DFT results

Formula  Space group  Case  Method  Remark  Electron effective mass [m_e]
HfBaO2Cl2  P4mm  -  PBEsol  -  0.76
Al4YBN6  P3m1  -  r²SCAN  -  1.70
InAlSc4N6  C2  -  LDA  -  0.40
Al4AsSb3  Cm  +1.5% biaxial strain in the (010) plane  GLLB-SC  doubtful  0.14
HfGeO4  P21/c  -  PBE  -  0.41
NaI  Fm-3m  -1.5% uniaxial strain along [111]  PBEsol  -  0.26
TiCa2GeN4  I-4  -2% biaxial strain in the (001) plane  PBE  -  0.86
BaSrTiPbO6  Pmm2  +1.6% biaxial strain in the (001) plane  PBE  -  0.60